Formula; Case; Theory; Remark; Result
amorphous SiO2 film surface with an areal OH density of 4.1/nm²; "reaction [C2H3O2]* + HfI4 → I* + [C2H3O2]HfI3 at a full inhibitor layer of acetic acid (bound by AcOH + OH* → C2H3O2* + H2O; 3.4 per nm²), 1.45 nm² cell"; r2SCAN+rVV10; "one patch of a glass that a learned potential made; the slab has a lower form"; "Bader charge of the reacting Si atom at the transition state 3.08 e; Bader charge of the reacting O atom at the transition state -1.32 e; Bader charge of the reacting Hf atom at the transition state 2.21 e; Bader charge of the reacting I atom at the transition state -0.47 e"
amorphous Si3N4 with 4.3 NH2 and 4.3 NH per nm²; "reaction [C2F3O2]* + Hf(NMe2)4 → NMe2* + [C2F3O2]Hf(NMe2)3 (Hf(NMe2)4 = tetrakis(dimethylamido)hafnium) at a full inhibitor layer of CF3COOH (bound by CF3COOH + NH2* → C2O2F3* + NH3; 3.4 per nm²), less one molecule per cell,, 1.16 nm² cell"; r2SCAN+rVV10; "an unconfirmed saddle; one patch of a glass that a learned potential made; the slab has a lower form"; "Bader charge of the reacting Si atom at the transition state 3.13 e; Bader charge of the reacting O atom at the transition state -1.38 e; Bader charge of the reacting Hf atom at the transition state 2.40 e; Bader charge of the reacting N atom at the transition state -1.19 e"